DFT results

DFT-r2SCAN predicts that ScAuTe2 (space group R-3m) has a hole mass (harmonic mean over directions) of 0.256 m_e.